Q: What does PBEsol on HSE06 geometries give for a defect pair of a La-for-Hf substitution and a Nb-for-Hf substitution in monoclinic HfO2 (charge -1, spin 1/2, about C1 symmetry, nucleus: Hf with 7 O at 2.04 to 2.25 Å, 3.51 Å from the atom with the most spin) (remark: hardly checked against measurements for such a metal; the isotropic part lacks core polarization)?
A: The Hf-177 isotropic HFCC is 6.17 MHz and the axial part (A∥ − A_iso)/2 of the ¹⁷⁷Hf hyperfine tensor is 0.23 MHz.